Computed values

| Formula | Symmetry | Method | Result |
|---|---|---|---|
| Cr5SnSe8 | Cm | DFT-r2SCAN | EFG tensor eigenvalue V<sub>zz</sub> for Sn 4.72 ×10²¹ V/m²; EFG asymmetry parameter η at the Sn site 0.24 |
| Nb<sub>3</sub>CrB<sub>7</sub> | Cmcm, no. 63 | DFT-r2SCAN | saturation magnetization 0.12 T; P(E<sub>F</sub>) 8 % |
| Ti<sub>3</sub>MnAl<sub>2</sub> | Cmmm, no. 65 | r2SCAN + spin-orbit coupling | m<sub>orb</sub>(Mn) for M ∥ a 0.001 Bohr magnetons; manganese orbital moment m<sub>orb</sub> for S ∥ c 0.004 Bohr magnetons |
| Ca<sub>2</sub>MnAs<sub>2</sub> | Cmc2<sub>1</sub>, no. 36 | DFT-r2SCAN | Néel temperature 105 K; mean-field ordering temperature 341 K; Curie–Weiss temperature -379 K; magnon band width 37 meV; maximum spin-wave velocity 19 km/s |
| KNaB<sub>2</sub>Cl<sub>8</sub> | R-3, no. 148 | r2SCAN+rVV10 shifted to the HSE06 gap | n<sub>⊥c</sub> (λ = 589 nm) 1.71; refractive index for 589 nm light polarised parallel to the c-axis 1.70 |
| Ca5Bi3O12 | P-62m | DFT-r2SCAN | mean Ca Bader volume 11.9 Å³; mean Bi Bader volume 13.7 Å³; mean O Bader volume 14.6 Å³ |
| MnPd<sub>3</sub>Cu<sub>3</sub> | P6<sub>3</sub>/m, no. 176 | DFT-r2SCAN | D(E<sub>F</sub>) 0.28 per eV per atom |
| KInVCl<sub>6</sub> | P-31c, no. 163 | r2SCAN+U+rVV10 | maximum spin moment within an atomic sphere 2.47 Bohr magnetons |
| ZnVF<sub>6</sub> | C2/m, no. 12 | r2SCAN+U | hole effective mass at 21° from the normal to the ab plane 14 m0; m<sub>h</sub>* along b 23 m0; m*<sub>h</sub> (∥ [10−1]) 32 m0 |
| Ti<sub>6</sub>TaSn | Amm2, no. 38 | DFT-r2SCAN | Ti 3d orbital occupancy per atom 2.9; Ti 3d-band center vs. E<sub>F</sub> (occupied states) -1.37 eV; Ta 5d orbital occupancy per atom 4.1; Ta 5d-band center vs. E<sub>F</sub> (occupied states) -1.66 eV; Sn 5s orbital occupancy per atom 1.3; Sn 5s-band center vs. E<sub>F</sub> (occupied states) -8.41 eV |
| CaSnS2 | Pmn21 | DFT-HSE06 | calculated E<sub>g</sub> (direct) 0.97 eV; calculated band-gap energy (incl. SOC) 0.92 eV; calculated E<sub>g</sub>^dir (with SOC) 0.93 eV |
| Cs<sub>3</sub>IrF<sub>7</sub> | P4/mbm, no. 127 | DFT-HSE06 | calculated E<sub>g</sub> 2.1 eV |